{"formula": "product complex of the gas-phase protolysis Rh(cod)Cp + HI → Rh(cod)I + CpH", "case": "singlet; cod: 1,5-cyclooctadiene", "xc": "r2SCAN-D4//ωB97X-D3(BJ)", "remark": "not checked against measurements", "enthalpy relative to the separated reactants at 298 K [kJ mol⁻¹]": -35.3}
{"formula": "non-crystalline In–Ga–Zn oxide with [In]:[Ga]:[Zn] = 5:1:3", "case": "O atom (bonded to 3 In; 2.70 Å from the defect) at interstitial H (charge -1; as a hydroxyl; nearest metals Zn at 2.6 Å, In at 2.6 Å, Zn at 3.0 Å, In at 3.0 Å and In at 3.2 Å)", "xc": "HSE06 on r2SCAN geometries", "remark": "such values missed their lab check; a learned potential made the glass; it may ionize in a larger cell; metals trap two of the electrons, and in HSE06 such forms are almost never as stable as charge +1; includes a lasting rearrangement of the glass", "¹⁷O quadrupolar coupling constant C_Q [MHz]": 6.35}
{"formula": "amorphous In-Ga-Zn oxide (In:Ga:Zn = 1:3:2)", "case": "O atom (neighbours Ga at 1.82 Å (which has 4 O), Ga at 1.84 Å (4 O), Zn at 2.25 Å (5 O), Zn at 2.41 Å (5 O)), defect-free, quenched sample 2, 1 eV broadening, energy scale calibrated to ZnO's measured peak", "xc": "r2SCAN with half a core hole", "remark": "such values missed their lab check; a learned potential made the glass", "oxygen K-edge XAS onset (0.25 Mb cross-section threshold) [eV]": 532.66, "O K-edge XAS centroid (528–548 eV) [eV]": 538.97, "O K-edge XAS peak position (1st of 3 peaks) [eV]": 535.9, "O K-edge XAS peak position (peak 2 of 3) [eV]": 538.0, "O K-edge absorption peak energy (3rd of 3 peaks) [eV]": 546.5}
{"formula": "free-standing Hf0.5Zr0.5O2 slab (parent phase: polar orthorhombic Pca21, orientation: (001), cation layers: 6)", "case": "polar axis c, Hf and Zr in alternate planes, with 1 × (O added as a peroxide) on each face per 26 Å² cell, faces named by its polarization as cut", "xc": "HSE06 on r2SCAN+rVV10 geometries", "remark": "not checked against measurements", "parent-crystal ΔE vs. bulk monoclinic (P21/c) [meV per cation]": 67.1}
{"formula": "[Cd(H2O)7]²⁺(aq) + Cl⁻(aq) ⇌ [CdCl(H2O)5]⁺(aq) + 2 H2O", "xc": "PBE0-D3(BJ)/SMD//B3LYP-D4 with 12 explicit outer waters", "remark": "the same calculation in ωB97M-V/SMD missed its lab check; the method's mean absolute error on like measurements is 2.2 log units", "binding constant expressed as log10 K at 25 °C": 5.1}
{"formula": "β-Si3N4(0001) with 6.0 NH2 and 6.0 NH per nm²", "case": "band of the rock of CH3 bonded to N (mixed with the Hf-N stretch of N bonded to two C and Hf; the 4th highest in wavenumber of 4 such; one mode per cell) at the reacting site after the step N-H* + HfCp(NMe2)3 → N-Hf(C5H5)(NMe2)2* + HNMe2, 1.5 nm² cell", "xc": "r2SCAN+rVV10", "remark": "the product may have lower forms; less sure, as it couples to atoms that were held", "portion of the band attributable to the stated motion [%]": 37}
{"formula": "otherwise H-saturated Si(110)", "case": "reaction Br* + H* → HBr(g) (recombinative desorption) at two bonded surface atoms (Ge-Br and Ge-H), surface cell area 1.25 nm²", "xc": "r2SCAN+rVV10", "zero-point correction to the activation barrier [eV]": -0.07, "change in the reaction energy on including ZPE, with the products fully separated [eV]": -0.08}
{"formula": "SiMe2Cl2 adsorbed on amorphous SiO2 with 4.1 OH per nm²", "case": "0.69 intact molecules per nm²", "xc": "r2SCAN+rVV10", "remark": "one small patch, and a learned potential made the glass; the surface is metastable, as it has a lower form", "adsorbate charge state from Bader charge analysis (net charge, electron gain negative) [e]": 0.03, "adsorption-induced vacuum level shift [eV]": -0.05}
{"formula": "melt-quenched amorphous InGaZnO4 (quench rate 270 K/ps)", "case": "O atom (bonded to 1 In, 1 Ga and 1 Zn; 2.55 Å from the defect) at interstitial H (charge -1; as H on metal; nearest metals Ga at 1.6 Å, Zn at 2.3 Å, Zn at 2.5 Å, In at 3.1 Å and Ga at 3.1 Å)", "xc": "HSE06 on r2SCAN geometries", "remark": "such values missed their lab check; a learned potential made the glass; usually not the lowest form at this charge; the sign means little, as η is near 1", "¹⁷O quadrupolar coupling constant C_Q [MHz]": -3.92}
{"formula": "elementary step WOCl4* + * → WOCl3* + Cl* on tetragonal WSi2(112) with Si termination", "xc": "RPBE//rev-vdW-DF2", "remark": "this method puts whole depositions too far uphill; the surface itself rearranges", "ΔE of reaction with adsorbates at infinite separation [eV]": -1.05}
{"formula": "amorphous HfO2 with 6.7 OH per nm²", "case": "reaction [C4H10N]* + Hf(NMe2)4 → NMe2* + [C4H10N]Hf(NMe2)3 (Hf(NMe2)4 = tetrakis(dimethylamido)hafnium) at a full inhibitor layer of butylamine (bound by BuNH2 + OH* → C4H10N* + H2O; 4.2 per nm²), less one molecule per cell,, 1.19 nm² cell, gas at 10 Pa", "xc": "transition-state theory on r2SCAN+rVV10", "remark": "not checked against measurements; from a constrained structure, not a true saddle; in the adsorbed product the ligand only bridges to the surface; one patch of a glass that a learned potential made; the constraint may raise the top; the products lie above the transition state; with estimated vibrations", "log₁₀ of the net reaction rate per surface site (s⁻¹) at 150 °C, side reactions ignored": -9.3, "log₁₀ of the net reaction rate per surface site (s⁻¹) at 250 °C, side reactions ignored": -9.0, "log₁₀ of the net reaction rate per surface site (s⁻¹) at 350 °C, side reactions ignored": -8.8}
{"formula": "adsorbate-free Rh (111) facet", "case": "Cl atom (bonded to 3 Rh of the surface; one of 2 alike) of reacted InCl3 (split into ClIn (on Rh) and 2 × Cl (on Rh)), coverage 1.01 × 10¹⁴ cm⁻²", "xc": "r2SCAN ΔSCF on r2SCAN+rVV10 geometries", "remark": "its lab check passed, but had no case like this; other products may be lower", "Cl 2p3/2 binding energy (referenced to the Fermi level, calibrated to one measured line) [eV]": 198.63}
{"formula": "isolated neutral P–Pd diatomic system", "case": "lowest unrestricted SCF solution located", "xc": "scalar-relativistic ωB97M-V", "remark": "unlike r2SCAN's", "twice the total spin projection (2S_z) at 0.3 Å": 1}
{"formula": "silicon-rich hydrogenated amorphous silicon nitride (SiN:H) with 13% H (modelled as Si52N56H16)", "case": "reaction Si-Si + H2O → Si-OH + H-Si of one molecule with one Si-Si bond, at one 2.34 Å bond picked as typical, with the attacked Si bonded to 3 N and 1 Si, and the leaving Si to 2 N and 2 Si at angles of 98°, 118° and 121° to the bond, in the product", "xc": "r2SCAN+rVV10", "remark": "the glass is a bond-switching model", "separation between the attacked Si and the departing Si [Å]": 2.94, "interatomic distance from the attacked Si center to the O of the reacting molecule [Å]": 1.68, "internuclear distance r from the transferred H to the O of the attacking molecule [Å]": 2.24, "Si···H distance (leaving atom to transferred atom) [Å]": 1.46}
{"formula": "sulfur at the coincidence-lattice interface of copper (111) with the tantalum-terminated (0001) face of WC-type TaN", "case": "most stable interstitial configuration, interfacial area of 0.66 nm² per solute, 4:3 surface-cell matching, rotated 30°, strains of -0.6% and -0.6% applied to TaN", "xc": "r²SCAN", "remark": "not checked against measurements; an idealized interface, with no sites tried inside the TaN", "solute segregation energy, referenced to a substitutional site in bulk Cu (negative values favour segregation) [eV]": -0.36}
{"formula": "a-InZnO (In:Zn = 5:1)", "case": "O atom (bonded to 3 In; 3.51 Å from the defect) at an O vacancy (charge +2; the missing O was bonded to 4 In; nearest metals In at 2.3 Å, In at 2.5 Å, In at 2.6 Å, In at 2.7 Å and Zn at 3.2 Å)", "xc": "LAK on r2SCAN geometries", "remark": "such values missed their lab check; a learned potential made the glass", "¹⁷O quadrupolar coupling constant C_Q [MHz]": 5.72}
{"formula": "rutile O2Sn", "case": "N incorporated on the O sublattice, charge +2, spin 1/2, about C1 symmetry, nucleus: Sn with 5 O at 1.94 to 2.44 Å and 1 N at 2.06 Å, 2.06 Å from the atom with the most spin", "xc": "DD-PBE0 on HSE06 geometries", "remark": "this charge is never the stable one", "Voronoi spin population of the atom [electrons]": -0.006}
{"formula": "diamond cubic Si", "case": "Au in an interstitial position, charge 0, spin 1/2, about Td symmetry, nucleus: Si with 4 Si at 2.36 Å, 4.7 Å from the atom with the most spin, mean of 4 alike", "xc": "HSE", "remark": "this charge is never the stable one; probably depends on the cell's size; the isotropic part lacks core polarization", "isotropic hyperfine interaction with the ²⁹Si nucleus [MHz]": -20.3, "anisotropic part b of the silicon-29 hyperfine interaction (where A∥ = a + 2b) [MHz]": -0.30}
{"formula": "YPd2Si2 (yttrium palladium silicide)", "sg": "No. 139", "xc": "r²SCAN", "remark": "not checked against measurements", "dimensionless electron–phonon coupling λ_el-ph": 0.381, "transport e-ph coupling strength in the a direction, λ_tr,a": 0.439, "λ_tr along the c axis": 0.382, "logarithmically averaged phonon energy ħω_log [meV]": 16.9}
{"formula": "clean NiAl(110) surface", "case": "surface Ni atom (bonded to 6 Al and 4 Ni, and to 2 C of the adsorbate; 0.1 Å above the adsorbate-free surface's top heavy atom; one of 2 alike) beside intact adsorbed CpH, coverage 1.08 × 10¹⁴ cm⁻²", "xc": "r2SCAN on r2SCAN+rVV10 geometries", "Ni Bader charge (ground state) [e]": -1.11, "q_Bader(Ni) with the core hole (hole charge included) [e]": -0.47}
{"formula": "CuAu-ordered AlAs2Ga", "case": "Gd incorporated on the Ga sublattice, ordered alloy, under the most favorable growth conditions for the defect, Δμ_Gd = -3.61 eV and Δμ_Ga = -0.9 eV relative to the elemental phases", "xc": "r2SCAN with HSE06 band edges", "remark": "the guest's 4f shell is frozen; not checked against measurements", "formation energy in the 0 charge state with the Fermi level at the valence band maximum [eV]": 2.22, "ΔH_f (E_F = E_VBM + E_g/2) [eV]": 2.22}
{"formula": "polar Pca2₁ phase of HfO2 with 3.12 cat.% Ca and compensating vacancies on 1.56% of O sites", "case": "(001)-oriented film at -3% biaxial strain, single Hf31CaO63 special quasirandom structure, lowest unconstrained polarization-switching path found for 32 formula units", "xc": "HSE06 on r2SCAN+rVV10 geometries", "remark": "not checked against measurements; the path passes a structure below both polar states", "barrier height for polarization switching [meV per formula unit]": 27.3}
{"formula": "hydroxylated m-ZrO2(-111), bridging OH coverage 4.5 nm⁻²", "case": "inhibitor layer of acetylacetone (enol) (bound by Hacac + OH* → C5H7O2* + H2O), 1.33 nm² surface unit cell, packing density 0.8 molecules/nm²", "xc": "r2SCAN+rVV10", "absolute energy of the slab's highest occupied level (vs. vacuum) [eV]": -5.74, "energy of the slab's lowest empty electronic level with the vacuum level at zero [eV]": -2.17}
{"formula": "near-interfacial V_O in an amorphous Al2O3/SiO2 bilayer, both layers amorphous", "case": "at a depth of 5.4 Å in amorphous Al2O3 from interface 2, 2-fold coordinated by Al", "xc": "HSE", "remark": "one site in one model; a metastable level; this method missed its lab check", "E(+1/0) − E_V, with E_V of amorphous Al2O3 [eV]": 3.53, "thermodynamic transition level (+1/0), energy below the conduction band minimum of amorphous Al2O3 [eV]": 1.91, "E(+1/0) − E_V, with E_V of amorphous SiO2 [eV]": 4.02, "thermodynamic transition level (+1/0), energy below the conduction band minimum of amorphous SiO2 [eV]": 3.45}
{"formula": "gaseous 4-methylamino-3-penten-2-one (Hacnac)", "case": "C atom (bonded to 3 H and C; C-C 1.51 Å), isolated gas-phase molecule", "xc": "HSE06 ΔSCF on r2SCAN+rVV10 geometries", "C 1s ionization potential (IP, relative to vacuum, aligned to one experimental line) [eV]": 290.25, "shift in C 1s core ionisation energy relative to carbon attached to 4 H in CH4 gas [eV]": -0.59}
{"formula": "third transition state in the aqueous cleavage of the Si-O bond of Si(OH)3-OH by NH3", "case": "3 further explicit waters, etchant at 1 mol/L, associative path; at this point: Si-O breaks and H transfer", "xc": "B3LYP-D4/C-PCM", "d(Si–O) for the bond to the leaving group [Å]": 1.985, "imaginary frequency magnitude [cm⁻¹]": 804}
{"formula": "tetragonal (P42/nmc) HfO2 with Al on 12.5% of the cation sites and compensating vacancies on 3.12% of the O sites, with the dopants filling adjacent cation planes in turn, normal to the polar phase's c axis", "case": "stress-free, Hf28Al4O62 cell", "xc": "LDA", "remark": "not checked against measurements; the tetragonal cell is distorted, and is tetragonal only on average", "pseudocubic lattice parameter, shortest axis [Å]": 4.973, "intermediate pseudocubic lattice parameter [Å]": 5.009, "longest pseudocubic lattice constant [Å]": 5.120}
{"formula": "the gas-phase reaction SiH3Cl + H2O → SiH3(OH) + HCl", "xc": "transition-state theory on PBE0-D3(BJ)", "remark": "not checked against measurements; the barrier from the reactants' complex may be much higher", "decadic logarithm of the rate per molecule (s⁻¹) at T = 200 °C with 100 Pa of the co-reactant": -5.7, "decadic logarithm of the rate per molecule (s⁻¹) at T = 300 °C with 100 Pa of the co-reactant": -4.2, "decadic logarithm of the rate per molecule (s⁻¹) at T = 400 °C with 100 Pa of the co-reactant": -3.1}
{"formula": "sinoite (N2OSi2)", "case": "Sn incorporated on the Si sublattice, total magnetization (μB): 1 for q = -1, 0 for q = -2", "xc": "r²SCAN", "remark": "one charge is never the lowest (negative U); one vibration describes it poorly; such values missed their lab check", "S (q = -1, from the q = -2 geometry)": 62, "accepting-mode phonon energy ħΩ for charge state -1, along the -1/-2 configuration coordinate [meV]": 28, "S (q = -2, from the q = -1 geometry)": 35, "accepting-mode phonon energy ħΩ for charge state -2, along the -1/-2 configuration coordinate [meV]": 47, "emission bandwidth at 0 K for hole capture by a center of charge -2 [eV]": 0.54}
{"formula": "reaction Mg(SiH3)Cl(g) → MgCl(g) + SiH3(g)", "xc": "PBE0-D3(BJ)//ωB97X-D3(BJ)", "remark": "not checked against measurements", "D_0 [eV]": 2.44}
{"formula": "gas-phase ion-pair formation e⁻ + Zr(MeCp)(OMe) → Zr(MeCp)⁺ + OCH3⁻ + e⁻", "xc": "r2SCAN-D4//ωB97X-D3(BJ)", "remark": "not checked against measurements", "0 K thermochemical limit for the reaction [eV]": 8.95}
{"formula": "Ru", "sg": "No. 194", "case": "Mg substituting for Ru at the I2 intrinsic stacking fault on (0001)", "xc": "PBEsol on r2SCAN geometries", "remark": "not checked against measurements; the reference site may not be converged", "segregation energy at the site closest to the fault plane (negative = bound) [eV]": -0.545}